DFT results

According to HISS, NbHfCN (space group #119) has a volume of 11.3 Å³/atom.

According to r2SCAN meta-GGA, SrAgSCl (space group #129) (ε = +2.4% along [001], all other strain components zero) (remark: without LO-TO splitting) has a top optical phonon of 269 cm-1.

At the LAK level, WCu4 (space group #139) shows a computed band gap of 0.00 eV.

At the DD-r2SCANH level, ordered Ga0.75Al0.25P0.25As0.75 (space group #160) (+2.4% biaxial strain in (11-20), no Poisson relaxation) shows a computed smallest direct gap of 1.408 eV.

At the HSE06 hybrid DFT level, Pt3Pd3Ge2Si (space group #38) shows a computed band gap of 0.00 eV.

At the PET-OMat-S (machine-learned potential) level, Sc3Ru2Ga (space group #123) shows a volume of 17.4 Å³/atom.

At the r2SCAN-L level, K2CdSiSe4 (space group I-4) shows an energy of formation of -0.95 eV/atom.

At the MACE-MPA-0 (machine-learned potential) level, MgZr3N4 (space group #139) shows a shear modulus (Hill average) of 134.1 GPa, a Young's modulus (Hill average) of 331.4 GPa, an elastic constant C11 of 400.4 GPa, an elastic constant C12 of 120.4 GPa, an elastic constant C13 of 114.4 GPa and an elastic constant C33 of 380.1 GPa.

At the DFT-LDA level, gamma′-Ni3Al (space group #221) (remark: without LO-TO splitting) shows a top optical phonon of 354 cm-1.

According to DFT (PBEsol), AuIn2 (space group #225) (-1.6% uniaxial deformation along [111]) (remark: without LO-TO splitting) has a top optical phonon of 125 cm-1.

According to DFT (PBEsol), corundum V2O3 (-3% biaxial strain in (10-10), no Poisson relaxation) has a net moment of 0.41 μB/atom.

At the mBEEF level, HfSn2SSe5 (space group #156) shows a mean electron mass of 0.44 m_e.

At the DFT (PBEsol) level, KCu3O2 (space group #3) shows a shear modulus (Hill average) of 10.90 GPa, a Young's modulus (Hill average) of 30.46 GPa, a Poisson's ratio (Hill average) of 0.397, a longitudinal speed of sound in a polycrystal of 3.691 km/s and a transverse speed of sound in a polycrystal of 1.523 km/s.

According to HISS, VZnAl2 (space group I-4m2) has a bulk modulus of 131 GPa.

According to r2SCAN meta-GGA, Ag2Au (space group Immm) has a phonon-limited resistivity at 300 K of 2.7 μΩ cm.

According to LAK, YO (space group #194) has a volume of 14.6 Å³/atom.

According to EAM (force field), CoPt2Pd2 (space group I4mm) (on the lattice of CoPt2Ni2) has a lowest optical phonon at the zone centre (negative if imaginary) of 87.76 cm⁻¹.

At the PBEsol+D3(BJ) level, Sr5MgSeS5 (space group #8) (remark: doubtful: it includes the strain energy of another functional's geometry) shows an energy of formation of -2.13 eV/atom.

According to r2SCAN meta-GGA, BaAs (space group P-6m2) (remark: doubtful) has a hole mass (harmonic mean over directions) of 0.970 m_e.

At the DFT (PBEsol) level, BaSrBi2S5 (space group #8) shows a bulk modulus of 53 GPa.

At the PET-OMAD-S (machine-learned potential) level, Sc4AlGa3 (space group Cm) (at 20 GPa) shows a lowest optical phonon at the zone centre (negative if imaginary) of 55.83 cm⁻¹.

According to r2SCAN meta-GGA, Y2RhSi (space group #38) has a volume of 21.9 Å³/atom.

At the PET-MAD-S 1.6 (machine-learned potential) level, MgZrZn (space group #129) ((001) biaxial strain, ε = +2.4%) shows a lowest optical phonon at the zone centre (negative if imaginary) of 88.18 cm⁻¹.

According to HSE06+D3(BJ), CuC2As3 (space group Cmcm) has a density of states within about 0.4 eV of the Fermi level of 0.230 states/eV per atom.

At the evGW0@r2SCAN level, K2NaH2F (space group #8) shows a computed smallest direct gap of 6.829 eV.

At the r2SCAN meta-GGA level, Zr8Fe3Ni (space group #89) shows a computed band gap of 0.00 eV.

At the MACE-MPA-0 (machine-learned potential) level, Pb4CdTe5 (space group I4/mmm) shows a bulk modulus of 38 GPa.

At the DFT (PBEsol) level, RbCdIrIBr3Cl2 (space group P1) shows a hole mass (harmonic mean over directions) of 1.974 m_e, a shear modulus (Hill average) of 5.41 GPa, a Young's modulus (Hill average) of 14.45 GPa, a highest zone-centre vibration of the computed cell of 317.7 cm⁻¹, an energy of mixing from RbCdIrBr4Cl2 and RbCdIrI4Cl2 in the C2 structure of -3.637 meV/atom and a Poisson's ratio (Hill average) of 0.335.

According to MGGAC, MgHg3O4 (space group I4/mmm) has a density of states within about 0.2 eV of the Fermi level of 0.072 states/eV per atom.

According to r2SCAN meta-GGA, BaCu2BP (space group #107) has a resistivity times mean free path, ρλ (along c) of 37.63 10⁻¹⁶ Ω m².

At the DFT (PBEsol) level, CaMgSbH (space group #129) (remark: without LO-TO splitting) shows a top optical phonon of 788 cm-1.

At the SevenNet-0 (machine-learned potential) level, ordered ZnS0.4Se0.2Te0.4 (space group #8) ((001) biaxial strain, ε = +1%) (remark: without LO-TO splitting) shows a top optical phonon of 253 cm-1.